Calculated properties

We ran SCAN+rVV10 on cubic Ni3PdCu2Sn2 (space group Pn-3m, No. 224) and found that its calculated bandgap energy is 0.00 eV. We ran PET-OMat-S (machine-learned potential) on trigonal Fe3Co5 (space group P3m1, No. 156) and found that its shear modulus (VRH average) is 84.14 GPa, its aggregate Young's modulus Y (VRH) is 199.2 GPa, its second-order elastic constant C11 is 262.2 GPa, its second-order elastic constant C12 is 97.23 GPa, its second-order elastic constant C13 is 9.58 GPa and its second-order elastic constant C33 is 212.6 GPa. We ran MACE-MPA-0+D3(BJ) (machine-learned potential) on monoclinic CdHg2S3 (space group Cc, No. 9) and found that its formation energy from the elements is -0.36 eV atom⁻¹. We ran GGA-PBEsol on a neutral missing Al atom (VAl) (site 2 of 2) in cubic ordered FeGa0.5Al0.5 (space group Pm-3m, No. 221) (32-atom simulation cell) and found that its density of electronic states g(E) within roughly 0.4 eV on either side of the Fermi level is 0.981 states/eV per atom, its spin polarization around the Fermi energy is -32.31 % and its highest spin magnetic moment among all atomic sites is 1.725 Bohr magnetons. When the (100) surface of Ga2AlAs3 (space group C2) (18.0 Å film) is calculated with LDA, the ionization potential (IP) is 5.20 eV. We ran r²SCAN on monoclinic HfSbSe4 (space group C2/m, No. 12) and found that its density of electronic states g(E) within roughly 0.2 eV on either side of the Fermi level is 0.311 states/eV per atom. When the (100) facet of tetragonal BaCu2GaS4 (space group I-42m, No. 121) (d_slab = 6.3 Å) is calculated with HSE (remark: doubtful: it includes the strain energy of another functional's geometry), the γ_surf is 0.28 J m-2. We ran r²SCAN on orthorhombic Pb8Se3S3Te2 (space group F222, No. 22) (remark: doubtful: the cell and its end members may not have kept one structure) and found that its ΔE_mix vs. Fmmm Pb4Se3Te and Fmmm Pb4S3Te is 11.99 meV per atom.